Computed values

AgBaCuSb2 (#129), neutral missing antimony atom (v_Sb) (4-fold site), relative to the pure elements, supercell of 30 atoms by PBEsol → formation energy E_f 1.14 eV
MgCu6Al (P-6m2), neutral Mg-on-Cu antisite (site 2 of 2), 24-atom cell, from the pure elements by MACE-MPA-0 (machine-learned potential) → formation energy E_f 0.36 eV
As2K3Na2Rb (#156), neutral sodium antisite on the potassium site (Na_K) (next to 4 As, 3 K, 3 Na and 1 Rb), relative to the pure elements, supercell of 32 atoms by HSE06 (remark: doubtful: it includes the strain energy of another functional's geometry) → formation energy E_f 0.03 eV
Al9Mo3Ti4 (#123), neutral missing molybdenum atom (v_Mo) (site 2 of 2), relative to the pure elements, supercell of 32 atoms by vdW-DF-cx (remark: doubtful: it includes the strain energy of another functional's geometry) → formation energy E_f 1.39 eV
AlN6Sc3Y2 (#6), neutral aluminum antisite on the yttrium site (Al_Y) (site 2 of 2), relative to the pure elements, supercell of 24 atoms by LDA (remark: doubtful: it includes the strain energy of another functional's geometry) → formation energy E_f 2.03 eV
SSe4Te3Zn8 (#6), neutral missing tellurium atom (v_Te) (site 2 of 3), relative to the pure elements, supercell of 32 atoms by r2SCAN+SOC (remark: doubtful: it includes the strain energy of another functional's geometry) → formation energy E_f 3.13 eV
As2Ga6PSb3 (#8), neutral phosphorus antisite on the antimony site (P_Sb) (site 1 of 3), relative to the pure elements, supercell of 36 atoms by PBEsol → formation energy E_f -0.43 eV
La2S2ScTe2 (#139), neutral nitrogen in an interstitial position (N_i), relative to the pure elements, supercell of 35 atoms by r2SCAN (remark: doubtful) → formation energy E_f -2.17 eV
Ag9Ga2Sn (#123), neutral missing silver atom (v_Ag) (site 2 of 4), relative to the pure elements, supercell of 24 atoms by PBEsol (remark: doubtful) → formation energy E_f 0.62 eV
KNaS (#129), neutral potassium antisite on the sodium site (K_Na), relative to the pure elements, supercell of 24 atoms by revTPSS (remark: doubtful: it includes the strain energy of another functional's geometry) → formation energy E_f 0.65 eV
Au2Cu2Sn (#107), neutral missing copper atom (v_Cu) (9-fold site), relative to the pure elements, supercell of 25 atoms by HSE06 (remark: doubtful: it includes the strain energy of another functional's geometry) → formation energy E_f 0.05 eV
MoBr3 (Pmmn), neutral Mo vacancy, 32-atom cell, Br-rich by PET-OMat-S (machine-learned potential) (remark: doubtful: it includes the strain energy of another functional's geometry) → formation energy E_f -1.88 eV
Se7Ta2TeW2 (#6), neutral selenium self-interstitial (Se_i), relative to the pure elements, supercell of 24 atoms by r2SCAN+rVV10 → formation energy E_f 2.26 eV
AlAs7Ga2In4 (#8), neutral missing arsenic atom (v_As) (site 1 of 7), relative to the pure elements, supercell of 42 atoms by LDA (remark: doubtful: it includes the strain energy of another functional's geometry) → formation energy E_f 2.55 eV
Cu8Mg3Zn (#8), neutral missing copper atom (v_Cu) (site 2 of 6), relative to the pure elements, supercell of 36 atoms by r2SCAN → formation energy E_f 1.17 eV
Ga3In3N8Sc2 (#8), neutral missing scandium atom (v_Sc) (site 2 of 2), relative to the pure elements, supercell of 32 atoms by r2SCAN+rVV10 (remark: doubtful: it includes the strain energy of another functional's geometry) → formation energy E_f 9.70 eV
Cd4HgSe8Zn3 (#8), neutral missing selenium atom (v_Se) (site 5 of 8), relative to the pure elements, supercell of 32 atoms by MS-B86bl (remark: doubtful: it includes the strain energy of another functional's geometry) → formation energy E_f 2.79 eV
Ca2PSb2Sc2 (#139), neutral missing scandium atom (v_Sc), relative to the pure elements, supercell of 35 atoms by PBEsol → formation energy E_f 1.03 eV
InAl5P5Sb (Cm), neutral P vacancy (site 3 of 5), 36-atom cell, from the pure elements by HSE06 (remark: doubtful: it includes the strain energy of another functional's geometry) → formation energy E_f 4.49 eV
MoNi9Ga2 (P4/mmm), neutral Mo vacancy, 48-atom cell, from the pure elements by r2SCAN → formation energy E_f 1.57 eV
Cd7S4Se3 (#160), neutral missing selenium atom (v_Se) (site 3 of 3), relative to the pure elements, supercell of 42 atoms by HSE06 (remark: doubtful: it includes the strain energy of another functional's geometry) → formation energy E_f 2.67 eV
O6SrW2 (#12), neutral missing tungsten atom (v_W), relative to the pure elements, supercell of 27 atoms by PBEsol → formation energy E_f 0.36 eV
Ba5LaO6 (#12), neutral missing oxygen atom (v_O) (site 1 of 2), relative to the pure elements, supercell of 36 atoms by HSE06 (remark: doubtful: it includes the strain energy of another functional's geometry) → formation energy E_f 6.29 eV
Pb6SrY (#225), neutral strontium antisite on the lead site (Sr_Pb), relative to the pure elements, supercell of 32 atoms by WC (remark: doubtful: it includes the strain energy of another functional's geometry) → formation energy E_f -0.32 eV
F6Hg2OZn2 (#227), neutral missing zinc atom (v_Zn), relative to the pure elements, supercell of 44 atoms by PBEsol+D3 (remark: doubtful: it includes the strain energy of another functional's geometry) → formation energy E_f 7.43 eV
Al3GaSb4 (#6), neutral missing aluminum atom (v_Al) (site 1 of 3), relative to the pure elements, supercell of 32 atoms by LDA (remark: doubtful: it includes the strain energy of another functional's geometry) → formation energy E_f 2.69 eV
V5Mo4 (I4/mmm), neutral Mo-on-V antisite (next to 4 Mo and 4 V), 27-atom cell, Mo-rich by r2SCAN+SOC (remark: doubtful: it includes the strain energy of another functional's geometry) → formation energy E_f -0.37 eV
Ba3O9ScTi2 (#164), neutral missing oxygen atom (v_O) (next to 1 Sc and 1 Ti), relative to the pure elements, supercell of 30 atoms by PBEsol → formation energy E_f 0.38 eV
Ni3PtSi4Zr2 (#115), neutral silicon antisite on the platinum site (Si_Pt), relative to the pure elements, supercell of 40 atoms by PBEsol → formation energy E_f 1.57 eV
Na2O13Ti6 (#12), neutral titanium antisite on the sodium site (Ti_Na), relative to the pure elements, supercell of 42 atoms by r2SCAN → formation energy E_f 1.49 eV
CrCo2Ga (P4/mmm), neutral Co vacancy, 32-atom cell, from the pure elements by MACE-MPA-0 (machine-learned potential) → formation energy E_f 1.26 eV
Al6As3PSb2 (#156), neutral missing aluminum atom (v_Al) (site 6 of 6), relative to the pure elements, supercell of 48 atoms by HSE06 (remark: doubtful: it includes the strain energy of another functional's geometry) → formation energy E_f 2.77 eV